Calculated properties

I6Rb2Se in No. 225 by DFT (LDA) -> G_Hill 7.41 GPa, VRH Young's modulus 20.29 GPa, elastic tensor component C11 29.96 GPa, elastic tensor component C12 23.66 GPa, elastic tensor component C44 12.99 GPa